1. am-InGaZnO4, In atom (with a share of the trapped electrons; neighbours O at 2.09, 2.19, 2.24, 2.42 and 2.45 Å; nearest metal Zn at 2.76 Å; 4.7 Å from the defect) at interstitial H (charge -1; as a hydroxyl; nearest metals Zn at 2.4 Å, Ga at 2.5 Å, Ga at 2.7 Å, Zn at 2.9 Å and Zn at 2.9 Å): LAK ΔSCF on r2SCAN geometries (remark: not checked against measurements; a learned potential made the glass; it may ionize in a larger cell; metals trap two of the electrons, and in HSE06 such forms are almost never as stable as charge +1; without the cell's charged background, about 0.2 eV higher per unit of positive charge) core-electron binding energy shift ΔCEBE of In 3d from the In mean in the defect-free film -0.79 eV
2. amorphous In-Ga-Zn-O (In:Ga:Zn = 2:2:1), In atom (with a share of the trapped electrons; neighbours O at 2.11, 2.14 and 2.15 Å; nearest metal Zn at 2.52 Å; 3.75 Å from the defect) at interstitial H (charge -1; as a hydroxyl; nearest metals Ga at 2.7 Å, Zn at 2.7 Å, In at 2.9 Å, In at 2.9 Å and In at 3.1 Å): r2SCAN ΔSCF (remark: not checked against measurements; a learned potential made the glass; metals trap two of the electrons, and in HSE06 such forms are almost never as stable as charge +1; without the cell's charged background, about 0.2 eV higher per unit of positive charge) core-electron binding energy shift ΔCEBE of In 3d from the In mean in the defect-free film -0.39 eV
3. amorphous In-Ga oxide (In:Ga = 1:1), In atom (with a share of the trapped electrons; neighbours O at 2.06, 2.11 and 2.17 Å; nearest metal In at 2.70 Å; 5.11 Å from the defect) at interstitial H (charge -1; as a hydroxyl; nearest metals In at 2.6 Å, In at 2.7 Å, Ga at 2.8 Å, In at 2.8 Å and In at 3.0 Å): r2SCAN ΔSCF (remark: not checked against measurements; a learned potential made the glass; the structure isn't a minimum in HSE06; metals trap two of the electrons, and in HSE06 such forms are almost never as stable as charge +1; includes a lasting rearrangement of the glass; without the cell's charged background, about 0.2 eV higher per unit of positive charge) core-electron binding energy shift ΔCEBE of In 3d from the In mean in the defect-free film -0.98 eV
4. amorphous In-Ga-Zn oxide (In:Ga:Zn = 2:1:1), In atom (with a share of the trapped electrons; neighbours O at 2.11, 2.13 and 2.31 Å; nearest metal In at 2.95 Å; 3.27 Å from the defect) at interstitial H (charge -1; as a hydroxyl; nearest metals In at 2.4 Å, In at 2.6 Å, Zn at 2.6 Å, In at 2.6 Å and In at 3.3 Å): r2SCAN ΔSCF (remark: not checked against measurements; a learned potential made the glass; it may ionize in a larger cell; metals trap two of the electrons, and in HSE06 such forms are almost never as stable as charge +1; without the cell's charged background, about 0.2 eV higher per unit of positive charge) core-electron binding energy shift ΔCEBE of In 3d from the In mean in the defect-free film -0.35 eV
5. amorphous In-Ga-Zn-O (In:Ga:Zn = 2:3:1), In atom (with a share of the trapped electrons; neighbours O at 2.14, 2.18, 2.26 and 2.56 Å; nearest metal Ga at 2.63 Å; 1.39 Å from the defect) at an O vacancy (charge 0; the missing O was bonded to 1 In and 2 Ga; nearest metals In at 1.4 Å, Ga at 2.0 Å, Ga at 2.5 Å, Zn at 3.5 Å and Ga at 3.5 Å): HSE06 ΔSCF on r2SCAN geometries (remark: not checked against measurements; a learned potential made the glass) core-electron binding energy shift ΔCEBE of In 3d from the In mean in the defect-free film -0.66 eV
6. am-In2O3, In atom (with a share of the trapped electrons; neighbours O at 2.01, 2.15 and 2.17 Å; nearest metal In at 2.73 Å; 5.79 Å from the defect) at interstitial H (charge -1; as a hydroxyl; nearest metals In at 2.6 Å, In at 2.7 Å, In at 2.8 Å, In at 2.9 Å and In at 3.0 Å): HSE06 ΔSCF on r2SCAN geometries (remark: not checked against measurements; a learned potential made the glass; metals trap two of the electrons, and in HSE06 such forms are almost never as stable as charge +1; includes a lasting rearrangement of the glass; without the cell's charged background, about 0.2 eV higher per unit of positive charge) core-electron binding energy shift ΔCEBE of In 3d from the In mean in the defect-free film 0.07 eV
7. amorphous In-Ga-Zn oxide (In:Ga:Zn = 10:1:1), metal atom (of those within 4 Å) whose 1s level changes most at an O vacancy (charge +2): HSE06 ΔSCF on r2SCAN geometries (remark: not checked against measurements; a learned potential made the glass; without the cell's charged background, about 0.2 eV higher per unit of positive charge; some sites aren't minima in HSE06; some sites include a lasting rearrangement of the glass) mean shift in In 3d core-electron binding energy (ΔCEBE) across 16 sites where the atom is indium, measured from that element's average in the defect-free film 0.44 eV, In 3d binding energy minus its mean value in the defect-free film (minimum over 16 In sites) -0.06 eV, In 3d BE shift vs. the defect-free film's In mean (highest of 16 sites occupied by In) 0.98 eV
8. amorphous In-Ga mixed oxide with a molar In-to-Ga ratio of 3:1, In atom (neighbours O at 2.09, 2.15, 2.17, 2.24 and 2.39 Å; H at 1.82 Å; nearest metal In at 3.20 Å; 1.82 Å from the defect) at interstitial H (charge -1; as H on metal; nearest metals In at 1.8 Å, In at 1.9 Å, Ga at 2.8 Å, Ga at 3.0 Å and Ga at 3.7 Å): LAK ΔSCF on r2SCAN geometries (remark: not checked against measurements; a learned potential made the glass; usually not the lowest form at this charge; without the cell's charged background, about 0.2 eV higher per unit of positive charge) core-electron binding energy shift ΔCEBE of In 3d from the In mean in the defect-free film -0.48 eV